Computed values

crystal  space group  case  method  remark  result
the gas-phase ligand exchange Pt(CH3)2(CO)2 + GeH4 → PtH(CH3)(CO)2 + GeH3CH3  -  -  r2SCAN-D4//ωB97X-D3(BJ)  not checked against measurements  reaction enthalpy at 298 K -26.2 kJ/mol
threefold-coordinated Si site (two Si neighbors, one O neighbor) with Cl added to its dangling bond near the SiO2/Si(001) boundary  -  1.3 Å deep in Si, measured from interface 1  DFT-r2SCAN  one site in one model; the site was built around H, so may be tight; a lower structure may be missing; not checked against measurements  binding energy (positive if bound) relative to a free Cl atom (charge 0 before and after) 4.40 eV; binding energy (positive if bound) relative to a free Cl atom (Fermi level at the VBM of Si) 4.40 eV; binding energy (positive if bound) relative to a free Cl atom (Fermi level at mid-gap of Si) 4.40 eV; binding energy (positive if bound) relative to a free Cl atom (Fermi level at the CBM of Si) 4.40 eV
CHNCH* → CHNC* + H* on Pt(111)  -  -  optB88-vdW//rev-vdW-DF2  the same calculation in rev-vdW-DF2 missed its lab check  activation barrier from the adsorbed reactant 1.00 eV
rutile TiO2 with 2 Ti replaced by Al and 1 oxygen vacancy in a supercell of 8 formula units  -  lowest arrangement found, (101) film strained 50% of the way to the lattice of SnO2, space group P1  DFT (LDA)  not checked against measurements; the film keeps a shear from its dopants' order  strain imposed on the film's plane through the basal lattice constant (positive if tensile) 2.45 %; strain imposed on the film's plane through lattice constant c (positive if tensile) 4.52 %
pentamolybdenum trisilicide  I4/mcm  one excess Mo atom, on a Si site, having kicked out the Si atom  LAK + defect scattering theory  not checked against measurements; less reliable, as a host atom has left its site  residual resistivity in the dilute limit (averaged over directions) 117 μΩ cm per at.%
SiH2Cl2 on hydroxylated monoclinic ZrO2(001) with 7.5 bridging OH per nm²  -  adsorbed as the whole molecule, 0.93 per square nanometre  r2SCAN+rVV10  partly dissociated, with a bond stretched by over 18%  shortest bond from adsorbate Cl to surface Zr 2.73 Å; shortest bond from adsorbate Si to surface O 1.66 Å; shortest hydrogen bond (O-H···Cl, from the surface's H to the acceptor) 2.46 Å; largest change in Si-Cl bond length on adsorption 0.412 Å; largest change in Si-H bond length on adsorption -0.009 Å
amorphous ternary oxide containing indium and zinc in a mole ratio of 1 to 5  -  Zn atom (bonded to 5 O; to 4 O without the defect; 3.14 Å from the defect) at an O vacancy (charge +2; the missing O was bonded to 1 In and 2 Zn; nearest metals In at 2.1 Å, Zn at 2.3 Å, Zn at 2.4 Å, Zn at 3.1 Å and Zn at 3.1 Å)  LAK on r2SCAN geometries  such values missed their lab check; a learned potential made the glass  quadrupole coupling C_Q of ⁶⁷Zn 19.9 MHz
gas-phase abstraction Pt(MeCp)(CH3)3 + CF3 → Pt(cyclo[C(CH2)CHCHCHCH])(CH3)3 + CHF3  -  -  ωB97M-V//ωB97X-D3(BJ)  this method missed its lab check on activation energies  activation enthalpy at 298 K (from separated reactants, doublet path) 26.8 kJ/mol